4H-SiC(0001), with one H on each top Si atom, after adsorbing 3.1 HF per nm², 0.98 nm² cell / r²SCAN+rVV10 (remark: a rebuilt layer, which a real surface needn't reach; from a provisional projection; on the hexagonally stacked one of this polytype's two terraces) / H-C ICOHP (avg.), added H attached to 1 C -8.13 eV / mean hydrogen–carbon bond order (ICOBI) for added hydrogen bound to 1 C 0.93